Computed values

Co6NiSi7 (C2/m), neutral Co vacancy (site 2 of 3), 28-atom cell, from the pure elements; PET-OMat-S (machine-learned potential); defect formation energy 0.63 eV
Zr₅C₄N (C2/m, #12), neutral C vacancy (V_C) (site 2 of 2), 30-atom supercell, referenced to the pure elements; MACE-MPA-0 (machine-learned potential); defect formation energy 0.96 eV